[r2SCAN+rVV10 with HSE06 band edges] tetragonal Ca4Sb2O(001)/hexagonal ZnO(10-10) interface: valence band step from ZnO to Ca4Sb2O = 2.54 eV, conduction band step from ZnO to Ca4Sb2O = 1.38 eV
[r2SCAN+rVV10 with HSE06 band edges] cubic antiperovskite K3OI(100)/trigonal Ge2As2Te5(0001) interface: valence band step from Ge2As2Te5 to K3OI = -0.276 eV, conduction band step from Ge2As2Te5 to K3OI = 1.63 eV
[r2SCAN+rVV10 with HSE06 band edges] I4/mcm BaTe2(101) on F-43m InP(110): valence band step from InP to BaTe2 = 0.433 eV, conduction band step from InP to BaTe2 = 0.131 eV
[r2SCAN+rVV10 with HSE06 band edges] Pm-3m Ca3SnO(100) on P4/nmm NaMgAs(001): valence band step from NaMgAs to Ca3SnO = 1.41 eV, conduction band step from NaMgAs to Ca3SnO = -0.105 eV
[r2SCAN+rVV10 with HSE06 band edges] Cmcm CsCuO(110) on Fm-3m Na2S(110): valence band step from Na2S to CsCuO = 1.53 eV, conduction band step from Na2S to CsCuO = 0.136 eV
[r2SCAN+rVV10 with HSE06 band edges] β-TeO3(10-11)/rhombohedral Al2O3(01-12) interface, fit 3: valence band step from Al2O3 to TeO3 = -0.0255 eV, conduction band step from Al2O3 to TeO3 = -5.07 eV
[r2SCAN+rVV10 with HSE06 band edges] trigonal Ag2BaS2(0001)/monoclinic TaON(100) interface: valence band step from TaON to Ag2BaS2 = 2.12 eV, conduction band step from TaON to Ag2BaS2 = 1.03 eV
[r2SCAN+rVV10 with HSE06 band edges] scheelite-type CaZnF4(101)/cubic antiperovskite Ca3PN(110) interface: valence band step from Ca3PN to CaZnF4 = -7.07 eV, conduction band step from Ca3PN to CaZnF4 = -0.863 eV
[r2SCAN+rVV10 with HSE06 band edges] Pca21 PtGeSe(100) on P4mm PbTiO3(210), fit 2: valence band step from PbTiO3 to PtGeSe = 1.18 eV, conduction band step from PbTiO3 to PtGeSe = -0.777 eV
[r2SCAN+rVV10 with HSE06 band edges] P31c Si3N4(10-10) on P-4m2 AlGaAs2(112) [zincblende (110)], fit 3: valence band step from AlGaAs2 to Si3N4 = -2.09 eV, conduction band step from AlGaAs2 to Si3N4 = 2.31 eV
[r2SCAN+rVV10 with HSE06 band edges] R-3c GaF3(10-14) on P213 RuSi(100): valence band step from RuSi to GaF3 = -5.49 eV, conduction band step from RuSi to GaF3 = 1.57 eV
[r2SCAN+rVV10 with HSE06 band edges] I41/a HfGeO4(001) on P213 OsSi(100): valence band step from OsSi to HfGeO4 = -4.50 eV, conduction band step from OsSi to HfGeO4 = 0.951 eV
[r2SCAN+rVV10 with HSE06 band edges] rhombohedral Sr3P2O8(0001)/apatite Ca5P3O12F(0001) interface: valence band step from Ca5P3O12F to Sr3P2O8 = 0.443 eV, conduction band step from Ca5P3O12F to Sr3P2O8 = 0.433 eV
[r2SCAN+rVV10 with HSE06 band edges] cubic GaSb(110)/MoSi2-type OsAl2(001) interface, fit 3: valence band step from OsAl2 to GaSb = 0.653 eV, conduction band step from OsAl2 to GaSb = 0.233 eV
[r2SCAN+rVV10 with HSE06 band edges] Cmc21 Si2N2O(010) on P63/mmc AgCoO2(0001): valence band step from AgCoO2 to Si2N2O = -1.60 eV, conduction band step from AgCoO2 to Si2N2O = 2.26 eV
[r2SCAN+rVV10 with HSE06 band edges] tetragonal AlInAs2(100) [zincblende (110)]/cubic Ge(110) interface: valence band step from Ge to AlInAs2 = -0.818 eV, conduction band step from Ge to AlInAs2 = -0.0913 eV
[r2SCAN+rVV10 with HSE06 band edges] tetragonal MgF2(100)/cubic NaF(100) interface: valence band step from NaF to MgF2 = -1.42 eV, conduction band step from NaF to MgF2 = -0.628 eV
[r2SCAN+rVV10 with HSE06 band edges] cubic Si(110)/bixbyite Gd2O3(110) interface (remark: 4f levels left out): valence band step from Gd2O3 to Si = 3.71 eV, conduction band step from Gd2O3 to Si = -0.563 eV; vs experimental value: the interface of Si with Gd2O3: valence band offset = 2.2 eV (Si's edge is the higher, film, XPS), conduction band offset = 2.1 eV (Gd2O3's edge is the higher)
[r2SCAN+rVV10 with HSE06 band edges] tetragonal LaOCl(001)/hexagonal perovskite Ba5Nb4O15(0001) interface: valence band step from Ba5Nb4O15 to LaOCl = -1.81 eV, conduction band step from Ba5Nb4O15 to LaOCl = -0.307 eV
[r2SCAN+rVV10 with HSE06 band edges] zircon-type HfSiO4(110)/monoclinic YTaO4(010) interface: valence band step from YTaO4 to HfSiO4 = -0.394 eV, conduction band step from YTaO4 to HfSiO4 = 1.26 eV
[r2SCAN+rVV10 with HSE06 band edges] rhombohedral RbLaO2(10-14)/hexagonal WS2(0001) interface, fit 2: valence band step from WS2 to RbLaO2 = 0.202 eV, conduction band step from WS2 to RbLaO2 = 3.44 eV
[r2SCAN+rVV10 with HSE06 band edges] orthorhombic GeSe(001)/half-Heusler TaRuSb(110) interface: valence band step from TaRuSb to GeSe = 0.103 eV, conduction band step from TaRuSb to GeSe = 0.188 eV
[r2SCAN+rVV10 with HSE06 band edges] orthorhombic SrBi2Ta2O9(110)/cubic VFeSb(110) interface, fit 2: valence band step from VFeSb to SrBi2Ta2O9 = -2.93 eV, conduction band step from VFeSb to SrBi2Ta2O9 = -0.642 eV
[r2SCAN+rVV10 with HSE06 band edges] rhombohedral InSe(0001)/cubic BaSnO3(100) interface: valence band step from BaSnO3 to InSe = 0.861 eV, conduction band step from BaSnO3 to InSe = -0.599 eV